DFT results

crystal & symmetry & case & theory & relative spectral weight of the magnetic ions at the poorer edge of that gap [%] \\
\hline
In2CrO5 & Pnma & double counting: following, bands: r2scan, kelvin: 600 & r2SCAN+DMFT at 600 K & 0.00 \\
Fe$_3$O$_5$ & C2/c & double counting: following, bands: pbesol, kelvin: 600 & PBEsol+DMFT at 600 K & 0.00 \\
Ca2 Fe1 Mo1 O6 & P$\bar{1}$ & double counting: following, kelvin: 600 & PBEsol+DMFT at 600 K & 0.00 \\
Ni$_2$ZrRuCl$_{12}$ & Pc & - & PBEsol+DMFT at 600 K & 66 \\
CrVWO$_6$ & P$\bar{4}$2$_1$m & double counting: following, kelvin: 600 & PBEsol+DMFT at 600 K & 40 \\
ZnNiRuO4 & Imm2 & - & PBEsol+DMFT at 600 K & 0.00 \\
orthorhombic perovskite CaVO$_3$ & - & double counting: following, bands: r2scan, kelvin: 600 & r2SCAN+DMFT at 600 K & 0.00 \\
CrTiMoO$_6$ & P2$_1$/c & - & PBEsol+DMFT at 600 K & 67 \\
Cr$_3$O$_8$ & P$\bar{3}$ & double counting: following, bands: r2scan, kelvin: 600 & r2SCAN+DMFT at 600 K & 0.00 \\
Ni$_2$BO$_4$ & Pnma & double counting: following, bands: pbesol, kelvin: 600 & PBEsol+DMFT at 600 K & 45 \\